First-principles data

Task: estimate the r2SCAN meta-GGA result for the (110) surface of zinc-blende BePo [F-43m] (6.2 Å film).
Answer: conduction band minimum below the vacuum level 3.8 eV

Task: estimate the r2SCAN meta-GGA result for the (0001) surface of YBiO3 [R-3] (19.7 Å film).
Answer: conduction band minimum below the vacuum level 3.5 eV

Q: What does HSEsol+SOC give for a sheet of Bi1 Ga1 Sb2 Se6 [Cm, No. 8] (thickness of 2 layers) (remark: doubtful)?
A: The conduction band minimum below the vacuum level is 5.1 eV.

Task: estimate the r2SCAN meta-GGA result for a (100) film of TlCu3Se2 (about 14 Å thick, with S for the outermost Se).
Answer: conduction band minimum below the vacuum level 3.6 eV

Q: What does rMS-RPBEl give for Al2 In3 N2 P3(11-20) [R3m, No. 160] (slab thickness = 5.7 Å)?
A: The conduction band minimum below the vacuum level is 4.2 eV.

Q: What does rev-vdW-DF2 give for a sheet of Cl6 Cu2 Te1 [R-3, No. 148] (thickness of 2 layers)?
A: The conduction band minimum below the vacuum level is 4.7 eV.

Q: What does HSE06 hybrid DFT give for Ga2 Mg1 Te4(101) [I-42m, No. 121] (slab thickness = 16.1 Å)?
A: The conduction band minimum below the vacuum level is 4.1 eV.

Q: What does rVV10 give for a sheet of Ni2 S1 Se3 [C2/m, No. 12] (1L nanosheet)?
A: The conduction band minimum below the vacuum level is 5.1 eV.